Computed values

According to PBEsol on HSE06 geometries, an O vacancy (charge +2; 0.6 Å into the amorphous SiO2 from the interface; nearest its centre are Hf at 2.1 Å, O at 2.2 Å and O at 2.4 Å) in a stack of monoclinic HfO2(001) on amorphous SiO2 (remark: atoms' shifts narrowly missed their lab check; one small model of the interface) has a defect-induced initial-state Hf 4f core-level shift for one atom 2.1 Å from the defect center of 0.92 eV, a defect-induced initial-state O 1s core-level shift for one atom 2.2 Å from the defect center of 1.15 eV, an initial-state contribution to the defect-induced O 1s binding-energy shift ΔE_B of an individual atom 2.4 Å from the defect center (algebraically lower of 2 distinct shifts at that distance) of 0.82 eV, a change in O 1s binding energy on introducing the defect (initial-state model, single atom, higher in value of 2 kinds of site 2.4 Å from the defect centre) of 1.49 eV, a defect-induced initial-state Si 2p core-level shift for one atom 2.6 Å from the defect center of 1.27 eV and a defect-induced initial-state O 1s core-level shift for one atom 2.7 Å from the defect center of 0.73 eV.